With r²SCAN, we obtain for Ti4MnN2 (Cmcm) (remark: metallic, and in good metals electrons carry most of the heat) a bulk-to-shear modulus ratio of 1.33, a speed of sound (longitudinal) of 8.01 km s⁻¹, a shear-wave speed cs of 4.91 km s⁻¹, an average acoustic velocity of 5.42 km s⁻¹, a Debye characteristic temperature of 705 K and a κph,min of 1.9 W m⁻¹ K⁻¹. With r²SCAN, we obtain for orthorhombic Pd2FeSe2 (Ibam, orthorhombic) (remark: metallic, and in good metals electrons carry most of the heat) a bulk-to-shear modulus ratio of 2.82, a speed of sound (longitudinal) of 4.03 km s⁻¹, a shear-wave speed cs of 1.98 km s⁻¹, an average acoustic velocity of 2.22 km s⁻¹, a Debye characteristic temperature of 259 K and a κph,min of 0.68 W m⁻¹ K⁻¹.